When Ta vacancy in Li4TaNb3O12 (space group R3) (in the growth that favours it most) is calculated with r²SCAN with HSE06 band edges, the formation energy in the 0 charge state with the Fermi level at the valence band maximum is 6.08 eV, the formation energy in the -1 charge state with the Fermi level at the valence band maximum is 8.62 eV, the formation energy in the -2 charge state with the Fermi level at the valence band maximum is 11.32 eV, the formation energy in the -3 charge state with the Fermi level at the valence band maximum is 14.29 eV, the formation energy in the -4 charge state with the Fermi level at the valence band maximum is 16.31 eV and the formation energy in the -5 charge state with the Fermi level at the valence band maximum is 18.24 eV. We ran DFT (r2SCAN) on Y₆Zn₂₃(111) surface (space group Fm-3m) (top layer 3 Zn, then 3 Y) and found that its WF is 3.56 eV. We ran DFT (r2SCAN) on the (10-11) surface of TiMo2AlC2 (space group P63/mmc) (ending in Mo over C, Al (out of AlC), Mo, Ti, Mo, C (out of AlC) and C) and found that its WF is 3.79 eV. When Al₄Ba₇Sb₉(010) surface (space group Pmmn) (top layer Ba, then Sb and Ba₂AlSb₂) is calculated with r²SCAN+rVV10, the surface energy is 0.62 J/m2.